Computed values

Task: estimate the PBEsol at r2SCAN's lattice result for a N-for-S substitution in sphalerite (ZnS) (q = -1, point group Td).
Answer: average N–Zn bond length (4 bonds of the defect N, 64-site supercell, single k-point) 1.958 Å

Task: estimate the r2SCAN+rVV10 result for an antipolar Pbca HfO2 (201) slab in vacuum (8 cation layers) (Miller indices referred to a 10.0 × 5.2 × 5.0 Å cell, 3 H2O adsorbed per 74 Å² surface cell on each side) (remark: not checked against measurements; sensitive to the arrangement of H).
Answer: mean M–(μ_3-O) bond distance on the face with the higher vacuum energy level 2.09 Å, average partial charge (Bader) of O with cation coordination number 3 at the higher-vacuum-level termination -1.30 e, mean bond length of OH with 1 nearest-neighbour cation at the face of higher vacuum energy 1.98 Å, average Bader charge of OH bonded to 1 cation on the surface with the higher vacuum level -0.65 e, mean length of the bonds from μ_2-OH to cations on the higher-vacuum-level face 2.18 Å and avg. Bader charge of 2-fold cation-coordinated OH on the slab face with higher E_vac -0.70 e

Task: estimate the RPBE//rev-vdW-DF2 result for NiCl at Ni-terminated Ni2Si(100) (δ phase, b < a < c axis convention) precovered by 13.4 Si per nm² (slab cell with a surface area of 1.05 nm²) (remark: the same calculation in rev-vdW-DF2 missed its lab check on clean surfaces).
Answer: formation energy relative to Ni(s), HCl(g) and H2(g) -0.99 eV and coverage-induced change in adsorption energy from the clean surface (positive if weaker) 0.03 eV

Q: What does r2SCAN meta-GGA give for Mg on Si's site next to N on C's site in 4H-SiC in P63mc (in its lowest form at each charge) (remark: not checked against measurements)?
A: The trace of the relaxation volume tensor for q = -1, EF at the VBM is 4.3 Å³, the relaxation volume (charge state -1, electron reservoir at the CBM) is 4.0 Å³, the dE_f/dε_∥ ((001) biaxial strain, tension positive, charge state -1, EF = E_VBM) is -104 meV/%, the strain sensitivity of the defect formation energy under [100] uniaxial tensile stress, signed minimum over orientations (q = -1, Fermi level at VBM) is -47 meV/% and the maximum strain derivative of the defect formation energy over orientations, uniaxial tension along [100], charge state -1, Fermi level at the VBM is -31 meV/%.